GGA-PBEsol gives Mg2IrZn2 (space group C2/c) a V/N of 15.4 Å³ per atom. r²SCAN gives a (110) slab of Sr<sub>2</sub>MgZn (space group Fm-3m, cubic) (5.6 Å film) (remark: doubtful) an electronic DOS in a window of about ±0.2 eV centered on the Fermi energy of 0.701 states/eV per atom. GGA-PBEsol predicts that a neutral native Cl interstitial (Cl<sub>i</sub>) in Rb<sub>2</sub>PdF<sub>2</sub>Cl<sub>2</sub> (space group Pmm2, orthorhombic) (28-atom cell) has a net μ<sub>spin</sub> per cell of 1 μB and a largest local magnetic moment (spin contribution) of 0.278 μB. GGA-PBEsol predicts that Sr4Sb2O (space group I4mm) has a bulk modulus B of 42 GPa. HSE predicts that Pd<sub>5</sub>ZnP (space group P4/mmm, tetragonal) has an electronic DOS in a window of about ±0.4 eV centered on the Fermi energy of 0.273 states/eV per atom. SOGGA gives a vanadium-for-Ta substitution in TaSnPtS<sub>6</sub> (space group P1, triclinic) (1 in 4) a degree of spin polarisation around E<sub>F</sub> of 8.58 %, a net μ<sub>spin</sub> per cell of 2.664 μB and a largest local magnetic moment (spin contribution) of 1.923 μB. HSE03 gives bcc gold an electronic DOS in a window of about ±0.4 eV centered on the Fermi energy of 0.246 states/eV per atom. GGA-PBEsol gives a neutral vacant Bi site (VBi) in Ti<sub>4</sub>CoBi<sub>2</sub> (space group C2/c, monoclinic) (28-atom cell) (remark: doubtful: it relaxed to a cell whose proportions differ from the given one's by over 8%) an electronic DOS in a window of about ±0.4 eV centered on the Fermi energy of 1.121 states/eV per atom. r²SCAN predicts that a neutral vacant Zr site (VZr) in ZrNi<sub>6</sub>Al (space group P4/mmm, tetragonal) (32-atom cell, from the pure elements) has a formation enthalpy of 4.27 eV. SCAN+rVV10 predicts that a (11-20) slab of CoNi<sub>2</sub>InSb (space group P-6m2, hexagonal) (4.1 Å film) (remark: doubtful: it includes the strain energy of another functional's geometry) has a specific surface energy of 1.37 J m⁻². vdW-DF-cx gives CaZn<sub>2</sub>GaAl (space group Imm2, orthorhombic) (remark: doubtful: it includes the strain energy of another functional's geometry) a formation energy per atom of -0.33 eV atom⁻¹. r2SCAN+rVV10 predicts that a neutral Pd-on-S antisite defect (PdS) (site 2 of 3) in PdNb<sub>2</sub>S<sub>6</sub> (space group C2/m, monoclinic) (27-atom cell) has an electronic DOS in a window of about ±0.4 eV centered on the Fermi energy of 0.150 states/eV per atom. GGA-PBEsol predicts that an Al-for-Hg substitution (AlHg) in Cd<sub>2</sub>HgS<sub>2</sub>Se (space group Cmc2<sub>1</sub>, orthorhombic) (1 in 6) has a calculated largest spacing between adjacent energy levels near the Fermi level of 0.462 eV and a calculated electronic gap between occupied and empty levels of 0.000 eV. r2SCAN+D4 predicts that a neutral vacant Ca site (VCa) in CaLaAgSe<sub>3</sub> (space group P2<sub>1</sub>/m, monoclinic) (24-atom cell, from the pure elements) (remark: doubtful: it includes the strain energy of another functional's geometry) has a formation enthalpy of 6.11 eV. HSE gives a neutral P vacancy in InGaPSb (space group I212121) (32-atom cell, from the pure elements) (remark: doubtful: it includes the strain energy of another functional's geometry) a formation enthalpy of 2.96 eV. HSE predicts that a (101) slab of Zr<sub>5</sub>Ga<sub>3</sub> (space group I4/mcm, tetragonal) (11.9 Å film) has a vacuum work function of 3.66 eV.